formula	space group	method	result	lab value
trippkeite (copper(II) metaarsenite)	-	optB86b-vdW	isotropic modulus of rigidity 12.1 GPa; orientation-averaged Young's modulus 32.5 GPa; isotropic Poisson ratio ν 0.344; elastic constant C11 34.9 GPa; elastic constant C12 30.0 GPa; elastic constant C13 18.7 GPa	-
wulfenite (lead molybdenum oxide)	-	r2SCAN+rVV10	highest Γ-point phonon frequency including LO-TO splitting 896 cm-1	-
BaSm2Ti4O12	Pm	DFT (PBE)	volume per atom 12.5 A^3/atom	-
cubic CaZrO3	Pm-3m	r2SCAN+rVV10	formation enthalpy -3.44 eV atom⁻¹	CaZrO3 (perovskite, Pnma): formation enthalpy = -1766.9 kJ/mol (298.15 K)